First-principles data

With BKS (force field), we obtain for moganite (silicon dioxide) ((010) plane strained biaxially by +0.5%) (remark: doubtful) an E$_{strained}$ − E$_{unstrained}$ of 0.381 meV per atom and an average of the two in-plane principal stresses (tension taken as positive) of 0.986 GPa.